Calculated properties

compound  space group  theory  result
tetragonal Zr5ZnAl4  P4/mmm  r2SCAN  main component V_zz of the EFG tensor at Zn -3.68 ×10²¹ V/m²; zinc electric field gradient (EFG) asymmetry parameter 0.00; Zn NQCC (absolute value) 10.9 MHz; highest nuclear quadrupole resonance frequency of zinc 3.26 MHz
hexagonal SrNiO3  -  r2SCAN+U  main component V_zz of the EFG tensor at Sr 8.12 ×10²¹ V/m²; strontium electric field gradient (EFG) asymmetry parameter 0.00; Sr NQCC (absolute value) 59.9 MHz; highest nuclear quadrupole resonance frequency of strontium 9.99 MHz; main component V_zz of the EFG tensor at Ni 1.45 ×10²¹ V/m²; nickel electric field gradient (EFG) asymmetry parameter 0.00